First-principles data

## SnSiS$_{4}$ (space group I$\bar{4}$, #82), keeping the SnGeS$_{4}$ lattice
DFT (LDA) results
remark: doubtful
CBM effective mass: 0.36 mₑ

## TiZrBa$_{2}$O$_{6}$ (space group Amm2, #38)
DFT (LDA) results
CBM effective mass: 0.71 mₑ